Calculated properties

trigonal Ru7PtNi2 [P3m1] / DFT (LDA) (remark: doubtful: it includes the strain energy of another functional's geometry) / E_f: 0.09 eV/atom
monoclinic Ge5S2Se8 [C2/m] / rev-vdW-DF2 / E_f: -0.16 eV/atom
tetragonal Rb2FeF5 [P4/mmm] / DFT-PBEsol / E_f: -2.56 eV/atom
CuSnAgIn [Pmm2] / DFT-r2SCAN (remark: doubtful: it includes the strain energy of another functional's geometry) / E_f: 0.16 eV/atom
monoclinic Ag2P2Se7 [C2/m] / DFT-r2SCAN / E_f: 0.12 eV/atom
Zr4RuPd [P4/mmm] / mBEEF (remark: doubtful: it includes the strain energy of another functional's geometry) / E_f: -0.51 eV/atom
triclinic Al4NP2Sb [P1] / DFT-HSE06 (remark: doubtful: it includes the strain energy of another functional's geometry) / E_f: -0.48 eV/atom
monoclinic La4Pd3Rh [Cm], ordered variant in Cc / PET-MAD-S 1.6 (machine-learned potential) / E_f: -0.85 eV/atom
hexagonal Ti3Ni13 [P-6m2] / DFT-r2SCAN (remark: doubtful: it includes the strain energy of another functional's geometry) / E_f: -0.31 eV/atom
rhombohedral In6AlP3As4 [R3m] / DFT-r2SCAN / E_f: -0.14 eV/atom
SrBaHf2O6 [P4/mmm] / LAK (remark: doubtful: it includes the strain energy of another functional's geometry) / E_f: -3.75 eV/atom
rhombohedral LaPdCuLi [R3m] / r2SCAN+SOC / E_f: -0.40 eV/atom